{"formula": "lanthanum tungsten oxide (La2WO6)", "sg": "Pbca, orthorhombic", "xc": "r2SCAN", "electron mass (along a) [m_e]": 0.82, "electron mass (along c) [m_e]": 12, "electron mass (along b) [m_e]": 18}